Simulation summary

LDA run on As1 In5 P4(112̄0) surface (#160), slab thickness = 8.5 Å finished: IP = 5.29 eV